First-principles data

Formula	Symmetry	System	Theory	Remark	Substitution energy [eV]
alpha-V2O5	-	iridium atom occupying a vanadium lattice site, 1 of 8 replaced	r2SCAN+rVV10	-	7.02
delta-Sb2Te	-	bromine atom occupying a tellurium lattice site (3-fold site), 1 of 12 replaced	rVV10	-	-0.38
Mg3Ag2Al7	#166	silicon atom occupying an aluminum lattice site (7-fold site), 1 of 28 replaced	r2SCAN	doubtful: the cells may differ in a second way, such as a distortion that only some of them made, so their differences needn't come from the stated change	0.29
La2ScPt2	P4/mbm	Zn substituting for Pt, 1 in 12	MS0	doubtful: it includes the strain energy of another functional's geometry	1.92
L12 Pt3In	#221	gallium atom occupying a platinum lattice site, 1 of 24 replaced	SevenNet-l3i5 (machine-learned potential)	-	-0.57
ScCuSnS3	P21/m	Cd substituting for Cu, 1 in 6	r2SCAN+rVV10+SOC	doubtful: it includes the strain energy of another functional's geometry	1.37
Sc2Rh4ZnSn	#166	lithium atom occupying a zinc lattice site, 1 of 4 replaced	MACE-MPA-0 (machine-learned potential)	-	0.63
Zr2CuS4	#141	gold atom occupying a copper lattice site, 1 of 4 replaced	PET-OMAD-S (machine-learned potential)	-	1.00
La5Cu2Bi	I4/mcm	Sn substituting for Bi, 1 in 4	r2SCAN+rVV10	-	0.35
LaY2Ni4Zn2	#12	gadolinium atom occupying a lanthanum lattice site, 1 of 4 replaced	r2SCAN	-	0.06
Cd5ZnSe3Te3	#156	antimony atom occupying a tellurium lattice site (site 2 of 3), 1 of 9 replaced	HSE06	doubtful: it includes the strain energy of another functional's geometry	2.09
WCrCo2	#123	hafnium atom occupying a tungsten lattice site, 1 of 8 replaced	r2SCAN	doubtful	-0.05
Sr2PtZn	#38	mercury atom occupying a zinc lattice site, 1 of 6 replaced	PBEsol	-	-0.37
GaAl5P3Sb3	#25	nitrogen atom occupying a phosphorus lattice site (site 2 of 2), 1 of 6 replaced	PBEsol	-	0.03
Hf3Zr4TiN8	#166	oxygen atom occupying a nitrogen lattice site (next to 3 Hf and 3 Zr), 1 of 16 replaced	PBEsol	-	-1.16
La2BiTe	#166	selenium atom occupying a tellurium lattice site, 1 of 7 replaced	HSE06	-	-0.51
Ba4ScBi3O12	#229	iron atom occupying a bismuth lattice site, 1 of 6 replaced	r2SCAN	-	-1.47
Mo5Ge3C	#193	lead atom occupying a molybdenum lattice site (8-fold site), 1 of 20 replaced	HSE06	-	4.20
Si2C	#8	nitrogen atom occupying a carbon lattice site (site 1 of 4), 1 of 12 replaced	r2SCAN	-	0.66
Ta2WMoSe8	P1	Sb substituting for Se (site 7 of 8), 1 in 16	r2SCAN	doubtful: it includes the strain energy of another functional's geometry	2.27
MgCd2Hg4Te7	#1	aluminum atom occupying a mercury lattice site (site 2 of 4), 1 of 8 replaced	PBEsol	doubtful	-0.04
BaZnPb	P63/mmc	Cu substituting for Zn, 1 in 8	PBEsol	-	0.50
BaIr2In9	#191	tin atom occupying an indium lattice site (10-fold site), 1 of 18 replaced	mBEEF	doubtful: it includes the strain energy of another functional's geometry	0.29
ferrite (Fe)	-	substitutional vanadium impurity, 1 of 32 replaced	r2SCAN	doubtful	-0.62